First-principles data

[PET-MAD-S 1.6 (machine-learned potential)] ordered Zr0.25Ti0.75 (P6_3/mmc): ΔEf = 0.03 eV per atom
[GGA-PBEsol] CdSiCTe (P3m1), Ga substituting for Si, 1 in 9 (remark: doubtful): mean separation between the doped site and its nearest neighbour (NN) = 1.906 Å
[GGA-PBE] (001)-oriented iron diantimonide surface (Pnnm), 7.8 Å film (remark: doubtful: it includes the strain energy of another functional's geometry): E_surf = 1.26 J/m²
[r²SCAN] (11-20)-oriented ordered In0.5Al0.5As0.5Sb0.5 surface (P3m1), 8.6 Å film: ionisation energy = 5.31 eV
[HSE] (100)-oriented Rb2PtS2 surface (Immm), 7.4 Å film: computed band gap = 0.00 eV
[PBE+D3(BJ)] epsilon-indium(II) selenide, 2D form, 3 layers: ionisation energy = 5.47 eV
[DFT-LDA] WNbS2Se2 (P3m1), substitutional Cr impurity at the Nb site (CrNb), 1 in 4 (remark: doubtful: it includes the strain energy of another functional's geometry): substitutional energy = 1.19 eV
[r²SCAN] zirconium(III) chloride (P6_3/mcm), substitutional P impurity at the Cl site (PCl), 1 in 18 (remark: doubtful: it includes the strain energy of another functional's geometry): substitutional energy = 2.40 eV